DFT results

Compound & Case & Functional & Remark & ¹⁷O quadrupolar coupling constant C_Q [MHz] \\
\hline
a-InGaZnO$_{4}$ model prepared by cooling at 3 K/ps & O atom (bonded to 1 In, 1 Ga and 2 Zn at 1.90 to 2.15 Å), defect-free, quenched sample 8 & HSE06 on r²SCAN geometries & such values missed their lab check; a learned potential made the glass & 3.12 \\
amorphous In-Ga-Zn oxide (In:Ga:Zn = 1:2:1) & O atom (bonded to 2 Ga and 1 Zn; 3.20 Å from the defect) at interstitial H (charge -1; as a hydroxyl; nearest metals Ga at 2.3 Å, Zn at 2.3 Å, In at 2.6 Å, Ga at 2.8 Å and Ga at 3.0 Å) & LAK on r²SCAN geometries & such values missed their lab check; a learned potential made the glass; it may ionize in a larger cell; metals trap two of the electrons, and in HSE06 such forms are almost never as stable as charge +1 & 5.26 \\